Calculated properties

## B2SbAs (P-4m2), Si substituting for Sb, 1 in 8
PBE+D3(BJ) results
remark: doubtful: it includes the strain energy of another functional's geometry
substitution energy: -0.65 eV